First-principles data

PBEsol+DMFT predicts that tetragonal ordered FeAl₀.₅Ga₀.₅Ge (P4mm) has a calculated band gap of 0.00 eV.

HISS predicts that orthorhombic LiGaSSe (I2₁2₁2₁) has a calculated band gap of 4.27 eV.

r2SCAN gives monoclinic InGa₃NAs₃ (Pm) (+3% biaxial strain in the (010) plane) a lowest zone-center optical phonon frequency (negative if imaginary) of 61.86 1/cm.

LDA predicts that orthorhombic ordered In₀.₂Ga₀.₈As₀.₄Sb₀.₆ (Imm2) (+2% biaxial strain in the (001) plane) has a V/N of 27.1 Å3/atom.